DFT results

[r²SCAN] LiCu2F5(0 0 1) surface [Cmcm, No. 63], 14.6 Å thick: surface energy = 0.39 J/m2
[GGA-PBE] polar orthorhombic ZrO2(1 0 0) surface, 8.0 Å thick: surface energy = 1.08 J/m2; vs experiment: ZrO2 (monoclinic, P21/c): mean surface energy = 2.9 J/m² (surface enthalpy, hydrated surface, averaged over facets, calorimetry on nanoparticles)
[r²SCAN] ordered Hf0.5Ti0.5Si2(1 1 0) surface [F222, No. 22], 4.3 Å thick: surface energy = 1.92 J/m2
[rSCAN] Sc2InGaO6 [P-3m1], (10-10) surface, 11.7 Å film (remark: doubtful: it includes the strain energy of another functional's geometry): surface energy = 0.94 J/m2
[GGA-PBEsol] PtPdSi2(0 1 0) surface [Pmc2_1, No. 26], 12.0 Å thick: surface energy = 2.24 J/m2
[PET-OMAD-S (machine-learned potential)] KHg2(1 1 0) surface [Imma, No. 74], 10.8 Å thick: surface energy = 0.31 J/m2
[GGA-PBEsol] AuZnGa(10-10) surface [P-62m, No. 189], 18.8 Å thick: surface energy = 0.99 J/m2
[GGA-PBE] SiC [Cm], (010) surface, 8.4 Å film: surface energy = 1.18 J/m2; vs experiment: SiC (phase not stated): mean surface energy = 2.8 J/m² (ceramic)